Calculated properties

Within LAK on r2SCAN geometries, a Ga atom (bonded to 4 O at 1.82 to 1.88 Å) in amorphous InGaZnO4 of low density (5.53 g/cm³) (defect-free, quenched sample 4) (remark: such values missed their lab check; a learned potential made the glass) is found to have a ⁷¹Ga QCC (C_Q) of 25.5 MHz.